- Ba$_{2}$YAuO$_{6}$ (barium yttrium gold oxide) (Fm$\bar{3}$m, No. 225): DD-RSH-CAM theoretical largest energy gap near the Fermi level 4.494 eV, theoretical energy separation between the highest filled and lowest empty states 4.494 eV
- CaZrP$_{2}$ (calcium zirconium phosphide) (R3m, No. 160), (11$\bar{2}$0)-oriented surface, d$_{slab}$ = 9.4 Å: HSE06 hybrid DFT theoretical band gap 0.22 eV
- LaGa$_{2}$Al$_{2}$ intermetallic (I4/mmm, No. 139), aluminum-site germanium (Ge$_{Al}$), 25% Ge doping: SCAN electronic density of states near the Fermi level (within about 0.4 eV) 0.430 states/eV per atom
- FePt$_{2}$Ni$_{8}$ intermetallic, (100) thin film, roughly 12 angstroms thick, using the ordered phase's crystallographic axes: DFT (PBEsol) electronic density of states near the Fermi level (within about 0.2 eV) 1.161 states/eV per atom, spin polarization ratio near the Fermi energy -63.26 %, largest local magnetic moment (spin contribution) 2.825 μB
- Y$_{2}$Pd$_{4}$Ga$_{3}$Ge (yttrium palladium gallium germanide) (P$\bar{4}$m2, No. 115), neutral vacant palladium site (Va$_{Pd}$) (site 3 of 3), 30-atom supercell, referenced to the pure elements: r2SCAN meta-GGA formation energy E$_{f}$ 1.54 eV
- Mg3N2 (Ia-3), Fe substituting for Mg, 1 in 24: PBEsol+DMFT maximum long-time d-shell magnetic moment in the paramagnetic phase 3.786 μB, largest instantaneous d-shell magnetic moment 3.825 μB
- SnO (P212121), (010) surface, 13.6 Å film: EV93 electron affinity 3.07 eV; vs experiment: SnO (P4/nmm): electron affinity = 3.8 eV (printed film about 4 nm thick, UPS)
- Yb$_{3}$Ag$_{2}$HgGe$_{3}$ (ytterbium silver mercury germanide) (Amm2, No. 38): WC electronic density of states near the Fermi level (within about 0.4 eV) 4.471 states/eV per atom
- Mg$_{14}$ZrNi intermetallic (P$\bar{6}$m2, No. 187), neutral vacant magnesium site (Va$_{Mg}$) (next to 12 Mg), 32-atom supercell, referenced to the pure elements: r2SCAN meta-GGA formation energy E$_{f}$ 0.87 eV
- NaAcTe$_{2}$ (sodium actinium telluride), (11$\bar{2}$0) thin film, film thickness ~9 Å, {110}-oriented with respect to the parent cubic axes, Bi in place of the outermost Ac: r2SCAN meta-GGA IP 5.25 eV
- RuPdGa2 (P4/mmm), (110) surface, 6.5 Å film: DFT-LDA (remark: doubtful: it includes the strain energy of another functional's geometry) specific surface energy 1.75 J m⁻²
- Ba$_{5}$ZnCd$_{5}$ intermetallic (Amm2, No. 38): PET-OMat-S (machine-learned potential) formation energy -0.25 eV per atom